Computed values

V_O–N complex near the a-SiO2/a-InGaZnO4 interface, model 2, 1.3 Å deep in a-InGaZnO4, measured from interface 2 by r2SCAN (remark: one site in one model; a lower structure may be missing; includes a wider rearrangement of the stack; not checked against measurements) => Eb(N) at constant q = +2 (vs. free N atom, Eb > 0 means bound) 2.49 eV, detachment energy of nitrogen as a free atom when the Fermi level lies at midgap of amorphous InGaZnO4 2.49 eV, energy required to remove the N atom to a free atom, with the Fermi level at the CBM of amorphous InGaZnO4 3.60 eV